Calculated properties

formula  space group  theory  result
monoclinic Li2C5O5·2H2O  #15  HSE  theoretical Eg 2.4 eV
monoclinic Tl2Zn(SO4)2·6H2O  #14  r²SCAN  VB1–VB2 splitting 0.00 eV
cubic YScIrCu  #216  r²SCAN  per-atom electron population of the occupied Cu(3d) states 9.7; mean energy of the filled copper 3d states measured from the Fermi level -3.24 eV
Hf2Zr3N4  P-3m1  r²SCAN  mean Bader atomic volume of hafnium 10.9 Å³; mean Bader atomic volume of zirconium 15.3 Å³; mean Bader atomic volume of nitrogen 12.4 Å³
monoclinic TiP4O12  #15  r²SCAN  per-atom electron population of the occupied Ti(3d) states 1.9; normalized first moment of the occupied Ti 3d projected density of states about the VBM -4.36 eV; per-atom electron population of the occupied P(3p) states 1.1; normalized first moment of the occupied P 3p projected density of states about the VBM -6.08 eV; per-atom electron population of the occupied O(2p) states 5.0; normalized first moment of the occupied O 2p projected density of states about the VBM -3.25 eV
rhombohedral CoPdF6  #148  r2SCAN+U  hole eff. mass (ab plane) 9.5 m_0; hole eff. mass (c direction) 3.8 m_0
Pb4Hf2Sb2O13  Imm2  r²SCAN  absolute value of the nuclear quadrupole coupling constant of antimony 103 MHz; frequency of the uppermost Sb NQR line 30.8 MHz
triclinic (C6H10N2)(ClO4)2  #2  HSE  theoretical Eg 5.7 eV
rhombohedral AcRhBr  #166  r2SCAN+rVV10  mean atomic volume 30 A^3/atom
rhombohedral CeSc(BO3)2  #148  r2SCAN+U  Ce local moment 0.96 μ_B
tetragonal Y4Au3In  #123  r²SCAN  DOS(EF) (with SOC) 0.58 per eV per atom
cubic LuV2Al20  #227  r²SCAN  interband imaginary permittivity ε″ at 0.5 eV 151; interband imaginary permittivity ε″ at 0.75 eV 124; interband imaginary permittivity ε″ at 1 eV 96; interband imaginary permittivity ε″ at 1.25 eV 62; interband imaginary permittivity ε″ at 1.5 eV 46; interband imaginary permittivity ε″ at 2 eV 30
NaMo(SO4)2  P-3  HSE  theoretical minimum direct band gap 4.78 eV
C4H3KN2O4  C2/c  r2SCAN+rVV10  single-crystal elastic constant C44 4.2 GPa; single-crystal elastic constant C55 8.6 GPa; single-crystal elastic constant C66 7.7 GPa; single-crystal elastic constant C15 -12.1 GPa; single-crystal elastic constant C25 -0.2 GPa; single-crystal elastic constant C35 4.0 GPa
monoclinic Au6Sn2Sb  #12  r²SCAN  K0 90 GPa
Fr4O5Te  I4  r2SCAN+rVV10  VB1–VB2 splitting 0.42 eV